{"compound": "monoclinic HfO₂", "space_group": "P2₁/c, No. 14", "system": "pair made of an O self-interstitial and Nb replacing Hf, charge -2, spin 1/2, about C1 symmetry, nucleus: Nb with 8 O at 2.03 to 2.37 Å, part of the defect and with the most spin", "method": "DD-PBE0 on HSE06 geometries", "remark": "not checked against measurements", "eQV_zz/h of the ⁹³Nb nucleus [MHz]": 79.2}